Relaxed structures from a DFT study of Si on Sb's site at the Sb core of the 30° Shockley partial in AlSb (F-43m)

They can include metastable forms and reference structures, such as a clean host or a free molecule. Learned potentials proposed many of the starting structures, and made any amorphous part.

The defect in the dipole's cell (Al288Sb287Si, charge -3), relaxed in r2SCAN:
576
Lattice="23.3494 -21.4254 1.0394 22.1577 21.4254 -0.9375 0 0 17.4789" pbc="T T T"
Sb 13.608 10.239 -0.396
Al 16.148 11.124 -0.26
Al 31.299 11.162 -0.327
Sb 18.726 6.677 -0.211
Sb 26.312 6.675 -0.178
Al 21.253 7.562 -0.175
Al 28.826 7.567 -0.237
Sb 21.23 10.237 -0.188
Sb 28.795 10.236 -0.239
Al 23.756 11.129 -0.182
Sb 16.179 13.808 -0.232
Al 18.719 14.695 -0.154
Al 26.285 14.704 -0.171
Al 18.785 4 -0.139
Al 26.383 4.002 -0.119
Sb 23.763 13.803 -0.141
Sb 18.783 17.372 -0.06
Sb 26.317 17.372 -0.083
Al 16.54 0.435 0.045
Al 21.323 18.28 -0.032
Sb 14.089 -0.492 0.157
Al 14.125 -3.169 0.285
Al 29.266 -3.118 0.254
Sb 31.91 -7.564 0.426
Sb 34.461 -3.908 0.418
Al 11.692 -6.835 0.49
Al 34.442 -6.615 0.526
Sb 11.697 -4.219 0.526
Sb 9.143 -7.615 0.651
Al 6.671 -3.123 0.804
Al 37.023 -3.063 0.912
Sb 6.753 -0.454 1.066
Al 4.299 0.456 1.08
Sb 44.861 -0.463 1.168
Al 42.376 0.45 1.233
Sb 4.623 3.125 1.345
Sb 37.189 -0.401 1.368
Al 7.215 3.948 1.466
Sb 7.249 6.649 1.527
Al 37.577 4.085 1.618
Sb 37.619 6.746 1.656
Al 9.795 7.529 1.715
Sb 12.422 3.006 1.838
Sb 35.068 3.264 1.81
Al 32.586 7.629 1.804
Sb 32.571 10.283 1.83
Al 12.341 11.164 1.764
Sb 14.902 6.655 1.87
Sb 30.093 6.683 1.939
Sb 17.425 10.237 1.937
Al 14.933 3.963 1.954
Al 30.155 4.009 2.004
Sb 22.53 6.676 2.017
Al 17.433 7.554 1.96
Al 25.049 7.567 2.007
Sb 25.021 10.239 1.998
Al 19.958 11.125 1.994
Al 27.54 11.137 1.954
Sb 19.976 13.803 2.034
Sb 27.542 13.804 1.993
Si 10.444 -0.703 2.058
Sb 32.736 -0.45 2.12
Sb 20.081 3.114 2.065
Sb 27.651 3.11 2.071
Al 22.596 4.002 2.079
Al 22.506 14.699 2.053
Sb 22.554 17.373 2.145
Al 25.082 18.283 2.122
Sb 25.3 -0.459 2.222
Al 20.264 0.444 2.225
Al 27.808 0.437 2.183
Sb 17.781 -0.458 2.251
Al 12.639 0.319 2.257
Sb 20.395 -18.295 2.4
Al 22.921 -17.394 2.369
Sb 22.993 -14.715 2.447
Al 22.989 -6.689 2.449
Sb 22.928 -4.015 2.374
Al 17.879 -3.131 2.386
Al 25.447 -3.131 2.381
Al 17.974 -13.802 2.506
Al 25.527 -13.83 2.464
Sb 17.977 -11.133 2.531
Sb 25.548 -11.149 2.489
Al 28.085 -10.273 2.546
Al 20.495 -10.247 2.484
Sb 20.47 -7.575 2.463
Sb 28.073 -7.59 2.507
Al 15.431 -6.705 2.53
Sb 15.389 -4.04 2.473
Sb 30.561 -4.012 2.482
Al 33.087 -3.075 2.534
Al 30.604 -6.692 2.586
Al 10.435 -3.102 2.62
Al 35.05 0.724 2.619
Sb 33.165 -11.191 2.696
Al 12.95 -10.309 2.652
Sb 12.948 -7.668 2.663
Sb 35.713 -7.559 2.743
Al 7.898 -6.703 2.853
Sb 7.932 -4.052 2.931
Al 38.262 -6.703 2.982
Sb 38.32 -4.022 3.073
Al 40.884 -3.144 3.174
Sb 3.025 -0.461 3.228
Al 8.412 0.276 3.154
Al 0.554 0.457 3.295
Sb 41.138 -0.473 3.405
Al 38.645 0.402 3.509
Sb 8.536 2.987 3.62
Sb 38.797 3.104 3.753
Sb 11.081 6.599 3.922
Al 36.367 7.623 3.864
Al 11.085 3.882 3.96
Al 33.866 4.189 4.006
Sb 33.828 6.826 3.997
Al 13.606 7.543 4.03
Sb 13.612 10.244 3.973
Al 31.311 11.159 4.035
Al 28.832 7.578 4.129
Sb 28.8 10.246 4.127
Al 16.149 11.134 4.11
Sb 16.172 13.82 4.142
Sb 16.264 3.106 4.172
Sb 31.423 3.112 4.177
Al 18.783 3.999 4.229
Al 26.381 4.002 4.249
Sb 18.727 6.677 4.158
Sb 26.319 6.676 4.19
Al 21.253 7.563 4.195
Sb 21.233 10.238 4.18
Al 23.758 11.133 4.186
Sb 23.77 13.806 4.224
Al 18.713 14.699 4.222
Al 26.293 14.711 4.19
Al 31.516 0.416 4.329
Sb 23.872 3.11 4.276
Sb 18.77 17.376 4.323
Sb 26.342 17.38 4.271
Al 21.31 18.281 4.346
Sb 21.53 -0.452 4.422
Sb 29.017 -0.459 4.413
Al 16.464 0.434 4.392
Al 24.031 0.437 4.399
Sb 24.164 -18.291 4.547
Sb 13.991 -0.471 4.462
Al 19.143 -17.398 4.602
Al 26.715 -17.4 4.571
Al 21.735 -13.824 4.64
Sb 24.258 -7.582 4.645
Al 19.204 -6.685 4.65
Sb 19.146 -4.015 4.581
Sb 26.729 -4.025 4.591
Al 14.096 -3.14 4.641
Al 21.653 -3.124 4.55
Al 29.252 -3.123 4.633
Sb 19.213 -14.718 4.676
Sb 26.786 -14.718 4.651
Al 29.34 -13.86 4.739
Sb 29.365 -11.165 4.743
Sb 21.751 -11.145 4.668
Al 24.277 -10.259 4.67
Al 16.719 -10.244 4.728
Sb 16.695 -7.579 4.715
Al 26.787 -6.701 4.676
Sb 14.212 -11.15 4.83
Sb 31.915 -7.564 4.795
Al 11.668 -6.738 4.823
Sb 11.629 -4.096 4.799
Sb 34.479 -3.908 4.783
Al 31.902 -10.265 4.857
Al 34.448 -6.617 4.893
Sb 9.148 -7.61 5.01
Al 6.702 -3.103 5.138
Al 35.109 0.724 5.235
Al 37.063 -3.099 5.262
Sb 6.846 -0.432 5.286
Al 4.365 0.448 5.376
Sb 44.807 -0.461 5.572
Al 42.316 0.447 5.646
Sb 37.42 -0.471 5.721
Sb 4.641 3.118 5.698
Al 7.244 3.915 5.793
Sb 7.261 6.626 5.879
Al 37.603 4.088 5.958
Sb 37.628 6.749 6.027
Sb 35.112 3.241 6.135
Al 9.802 7.52 6.073
Al 12.341 11.164 6.133
Sb 10.29 -0.609 6.174
Sb 12.435 3.035 6.212
Sb 14.908 6.668 6.24
Al 32.58 7.648 6.209
Sb 32.568 10.302 6.215
Al 14.944 3.98 6.326
Al 30.145 4.018 6.343
Sb 30.089 6.693 6.309
Al 17.438 7.56 6.329
Sb 17.43 10.241 6.304
Al 27.539 11.137 6.322
Sb 20.076 3.115 6.435
Sb 27.643 3.113 6.441
Sb 22.529 6.675 6.386
Al 25.049 7.566 6.374
Sb 25.02 10.239 6.366
Al 19.963 11.127 6.363
Sb 19.985 13.804 6.4
Sb 27.538 13.804 6.359
Al 22.515 14.702 6.418
Sb 32.955 -0.39 6.473
Al 22.594 4 6.45
Sb 22.572 17.376 6.506
Al 25.103 18.287 6.475
Sb 25.268 -0.461 6.614
Sb 17.74 -0.449 6.601
Al 12.669 0.364 6.628
Al 20.237 0.442 6.585
Al 27.765 0.439 6.583
Al 22.911 -17.395 6.742
Sb 20.381 -18.297 6.774
Sb 22.99 -14.716 6.818
Al 25.524 -13.826 6.834
Sb 20.466 -7.572 6.841
Al 22.985 -6.689 6.824
Sb 15.365 -4.02 6.832
Sb 22.921 -4.016 6.752
Sb 30.588 -3.991 6.846
Al 17.861 -3.12 6.752
Al 25.44 -3.132 6.757
Al 17.979 -13.796 6.875
Sb 17.977 -11.127 6.907
Sb 25.551 -11.145 6.858
Al 28.089 -10.265 6.912
Al 20.494 -10.244 6.858
Sb 28.083 -7.58 6.875
Al 15.418 -6.686 6.897
Al 33.119 -3.041 6.891
Al 12.936 -10.261 7.017
Sb 12.918 -7.607 7.008
Al 30.618 -6.677 6.953
Al 10.402 -3.115 6.986
Sb 33.167 -11.198 7.064
Sb 35.709 -7.559 7.116
Al 7.891 -6.702 7.212
Sb 7.907 -4.051 7.292
Al 38.256 -6.699 7.364
Sb 38.303 -4.016 7.471
Al 40.865 -3.134 7.558
Sb 3.092 -0.456 7.552
Al 8.247 0.335 7.562
Al 0.612 0.453 7.638
Sb 41.049 -0.457 7.829
Al 38.547 0.476 7.968
Sb 8.514 3.02 8.002
Sb 38.783 3.151 8.138
Al 36.362 7.631 8.23
Al 11.079 3.881 8.332
Al 33.865 4.069 8.349
Sb 11.077 6.598 8.293
Sb 13.613 10.244 8.342
Sb 33.852 6.739 8.355
Al 13.603 7.543 8.399
Al 31.301 11.183 8.406
Sb 16.261 3.109 8.546
Sb 31.389 3.14 8.535
Sb 18.727 6.68 8.529
Al 28.827 7.576 8.502
Sb 28.798 10.247 8.498
Al 16.152 11.128 8.479
Sb 16.183 13.812 8.508
Al 31.602 0.477 8.616
Sb 23.868 3.109 8.649
Al 18.78 4.001 8.601
Al 26.381 4.005 8.622
Sb 26.313 6.678 8.562
Al 21.253 7.564 8.565
Sb 21.233 10.24 8.551
Al 23.759 11.133 8.556
Sb 23.768 13.807 8.595
Al 18.724 14.698 8.587
Al 26.291 14.711 8.558
Sb 26.333 17.381 8.642
Sb 29.095 -0.449 8.746
Sb 18.791 17.374 8.681
Al 21.334 18.281 8.709
Sb 21.484 -0.451 8.8
Al 16.452 0.436 8.767
Al 23.992 0.435 8.781
Sb 24.177 -18.293 8.907
Al 26.727 -17.401 8.921
Al 21.634 -3.123 8.922
Sb 13.972 -0.458 8.855
Al 19.145 -17.393 8.98
Sb 19.215 -14.714 9.048
Sb 26.792 -14.72 9.013
Al 21.737 -13.823 9.012
Sb 21.756 -11.145 9.037
Al 24.282 -10.257 9.039
Sb 24.266 -7.58 9.013
Al 19.188 -6.68 9.021
Al 26.795 -6.696 9.043
Sb 19.123 -4.008 8.952
Sb 26.74 -4.018 8.957
Al 14.087 -3.126 9.012
Al 29.267 -3.117 8.994
Al 29.346 -13.864 9.086
Sb 29.366 -11.169 9.104
Al 16.706 -10.239 9.098
Sb 16.674 -7.57 9.086
Sb 14.19 -11.127 9.198
Al 31.903 -10.268 9.222
Sb 31.912 -7.567 9.164
Al 11.659 -6.706 9.196
Sb 11.613 -4.061 9.184
Sb 34.462 -3.91 9.157
Al 34.443 -6.617 9.266
Sb 9.141 -7.59 9.377
Al 6.695 -3.119 9.514
Al 37.024 -3.065 9.653
Sb 6.801 -0.443 9.709
Al 4.33 0.455 9.759
Sb 44.883 -0.463 9.924
Al 42.392 0.446 9.983
Sb 37.19 -0.404 10.112
Sb 4.629 3.125 10.066
Al 7.217 3.96 10.154
Sb 7.251 6.658 10.248
Al 37.578 4.086 10.357
Sb 37.62 6.747 10.394
Al 9.8 7.525 10.442
Sb 35.069 3.264 10.549
Al 32.587 7.643 10.542
Al 12.343 11.164 10.503
Sb 12.428 3.043 10.588
Sb 14.906 6.67 10.611
Sb 32.567 10.302 10.566
Sb 10.279 -0.587 10.666
Al 14.94 3.983 10.698
Al 30.156 4.015 10.743
Sb 30.095 6.692 10.677
Al 17.437 7.561 10.7
Al 25.045 7.564 10.747
Sb 17.429 10.243 10.677
Sb 25.018 10.237 10.737
Al 19.963 11.13 10.734
Al 27.536 11.135 10.692
Sb 27.533 13.802 10.729
Sb 20.067 3.112 10.808
Sb 27.652 3.113 10.809
Al 22.587 3.997 10.821
Sb 22.525 6.672 10.758
Sb 19.984 13.809 10.773
Al 22.516 14.704 10.791
Sb 32.739 -0.451 10.857
Al 27.808 0.439 10.921
Sb 22.575 17.38 10.884
Al 25.11 18.289 10.855
Sb 25.299 -0.459 10.959
Sb 17.683 -0.444 11.005
Al 12.656 0.38 11.035
Al 20.195 0.439 10.971
Sb 20.401 -18.298 11.139
Al 22.927 -17.397 11.105
Sb 22.926 -4.015 11.112
Al 17.842 -3.115 11.13
Al 25.446 -3.13 11.12
Sb 22.997 -14.719 11.186
Al 17.975 -13.8 11.245
Al 25.53 -13.832 11.2
Sb 25.551 -11.151 11.227
Al 20.495 -10.246 11.223
Sb 20.47 -7.574 11.2
Sb 28.075 -7.591 11.242
Al 22.989 -6.689 11.188
Sb 15.34 -4.006 11.214
Sb 30.563 -4.013 11.22
Sb 17.978 -11.131 11.268
Al 28.087 -10.273 11.276
Al 15.402 -6.674 11.274
Al 30.606 -6.693 11.323
Al 33.088 -3.076 11.272
Sb 33.168 -11.193 11.434
Al 12.924 -10.225 11.393
Sb 12.889 -7.557 11.404
Al 10.382 -3.098 11.384
Al 35.051 0.725 11.357
Sb 35.715 -7.559 11.483
Al 7.887 -6.715 11.586
Al 38.264 -6.703 11.722
Sb 7.905 -4.065 11.664
Sb 38.323 -4.022 11.813
Al 40.889 -3.145 11.914
Al 8.21 0.405 11.909
Sb 3.116 -0.453 11.967
Al 0.618 0.448 12.04
Sb 41.144 -0.474 12.148
Al 38.65 0.4 12.25
Sb 8.484 3.07 12.363
Sb 38.802 3.102 12.489
Al 36.363 7.637 12.59
Al 11.063 3.886 12.7
Al 33.867 4.192 12.743
Sb 11.072 6.602 12.666
Sb 33.827 6.831 12.733
Sb 13.611 10.242 12.715
Al 13.602 7.54 12.772
Al 31.312 11.164 12.777
Sb 16.245 3.102 12.921
Sb 31.425 3.114 12.914
Sb 18.719 6.671 12.9
Sb 26.319 6.677 12.929
Al 21.247 7.559 12.936
Al 28.832 7.581 12.868
Sb 21.231 10.236 12.92
Sb 28.8 10.251 12.867
Al 16.148 11.132 12.851
Al 23.757 11.131 12.927
Sb 16.175 13.819 12.882
Al 26.296 14.708 12.934
Sb 23.871 3.109 13.014
Al 18.772 3.992 12.976
Al 26.381 4.002 12.988
Sb 23.771 13.806 12.966
Al 18.717 14.7 12.961
Sb 26.344 17.381 13.021
Sb 21.517 -0.453 13.144
Sb 29.021 -0.459 13.148
Al 24.022 0.436 13.13
Al 31.519 0.417 13.066
Sb 18.778 17.377 13.062
Al 21.321 18.282 13.083
Al 16.375 0.43 13.186
Sb 24.175 -18.295 13.283
Al 19.149 -17.4 13.34
Al 26.723 -17.403 13.297
Sb 19.137 -4.013 13.308
Sb 26.732 -4.028 13.327
Al 21.646 -3.124 13.284
Sb 13.857 -0.461 13.313
Sb 19.218 -14.72 13.412
Sb 26.79 -14.721 13.388
Al 21.739 -13.827 13.378
Sb 21.755 -11.148 13.404
Al 24.281 -10.261 13.407
Sb 16.687 -7.575 13.44
Sb 24.262 -7.584 13.381
Al 19.199 -6.684 13.382
Al 26.791 -6.704 13.413
Al 14.072 -3.126 13.411
Al 29.254 -3.123 13.37
Al 29.338 -13.847 13.46
Sb 29.364 -11.156 13.476
Sb 14.203 -11.131 13.544
Al 16.716 -10.24 13.459
Sb 31.916 -7.564 13.533
Sb 34.48 -3.908 13.521
Al 31.904 -10.264 13.593
Al 11.627 -6.648 13.609
Al 34.449 -6.616 13.632
Sb 11.563 -3.97 13.628
Sb 9.136 -7.602 13.754
Al 6.718 -3.146 13.897
Al 37.063 -3.099 14
Al 35.107 0.725 13.972
Sb 6.925 -0.471 14.091
Al 4.428 0.445 14.156
Sb 44.835 -0.46 14.306
Al 42.335 0.447 14.381
Sb 4.637 3.125 14.44
Sb 37.417 -0.471 14.457
Al 7.204 3.994 14.53
Sb 7.248 6.681 14.62
Al 37.604 4.088 14.689
Sb 37.628 6.748 14.749
Al 9.799 7.534 14.816
Sb 35.112 3.242 14.871
Al 32.58 7.644 14.947
Al 12.342 11.167 14.874
Sb 12.379 3.014 14.974
Sb 14.89 6.646 14.985
Sb 30.089 6.691 15.047
Sb 17.423 10.231 15.044
Sb 32.567 10.298 14.954
Al 14.918 3.951 15.074
Al 30.146 4.016 15.08
Sb 22.528 6.672 15.125
Al 17.425 7.546 15.07
Al 25.048 7.562 15.114
Sb 25.016 10.234 15.107
Al 19.958 11.121 15.102
Al 27.535 11.127 15.065
Sb 19.983 13.799 15.14
Sb 27.527 13.793 15.108
Sb 32.954 -0.39 15.211
Sb 20.078 3.112 15.174
Sb 27.644 3.111 15.178
Al 22.595 3.998 15.189
Al 22.513 14.699 15.16
Sb 22.571 17.375 15.248
Al 25.103 18.288 15.227
Sb 17.753 -0.458 15.33
Sb 25.272 -0.464 15.34
Al 20.247 0.44 15.314
Al 27.768 0.437 15.316
Sb 20.389 -18.297 15.513
Al 22.92 -17.398 15.48
Sb 22.924 -4.018 15.481
Al 17.868 -3.129 15.489
Al 25.442 -3.134 15.49
Sb 22.994 -14.718 15.557
Al 17.981 -13.799 15.608
Al 25.528 -13.828 15.573
Sb 17.98 -11.131 15.635
Sb 25.552 -11.147 15.597
Al 20.497 -10.247 15.591
Sb 20.469 -7.576 15.569
Sb 28.084 -7.582 15.614
Al 15.423 -6.701 15.633
Al 22.988 -6.691 15.558
Sb 15.375 -4.037 15.566
Sb 30.588 -3.991 15.585
Al 33.119 -3.041 15.629
Al 12.602 0.373 15.575
Al 12.937 -10.272 15.741
Al 28.09 -10.268 15.653
Sb 12.921 -7.618 15.73
Al 30.618 -6.677 15.691
Sb 33.167 -11.187 15.805
Sb 35.71 -7.557 15.856
Al 7.884 -6.736 15.968
Al 10.393 -3.218 15.955
Al 38.257 -6.698 16.103
Sb 7.881 -4.085 16.072
Sb 38.303 -4.015 16.209
Al 40.865 -3.133 16.293
Sb 3.116 -0.455 16.312
Al 8.014 0.431 16.392
Al 0.627 0.452 16.379
Sb 41.046 -0.454 16.556
Al 38.545 0.48 16.7
Sb 8.457 3.085 16.733
Sb 10.378 -0.661 16.776
Sb 38.781 3.155 16.873
Sb 11.062 6.605 17.038
Al 36.368 7.611 16.957
Al 11.053 3.891 17.096
Al 33.864 4.064 17.087
Sb 33.853 6.733 17.092
Al 13.596 7.537 17.144
Sb 16.267 3.1 17.285
Sb 31.387 3.137 17.273
Al 31.6 0.474 17.355
Sb 23.873 3.107 17.385
Sb 21.51 -0.455 17.521
Sb 29.092 -0.45 17.484
Al 24.01 0.434 17.511
Sb 24.177 -18.293 17.652
Al 19.146 -17.392 17.716
Al 26.726 -17.403 17.675
Al 21.736 -13.823 17.749
Sb 19.141 -4.02 17.681
Sb 26.739 -4.019 17.695
Al 21.648 -3.127 17.655
Sb 19.213 -14.713 17.784
Sb 26.79 -14.721 17.757
Al 29.34 -13.856 17.847
Sb 21.755 -11.144 17.775
Al 16.713 -10.255 17.83
Al 24.281 -10.257 17.778
Sb 16.689 -7.588 17.814
Sb 24.265 -7.58 17.751
Al 19.199 -6.691 17.753
Al 26.794 -6.697 17.782
Sb 14.201 -11.154 17.914
Sb 29.363 -11.163 17.853
Al 31.901 -10.264 17.965
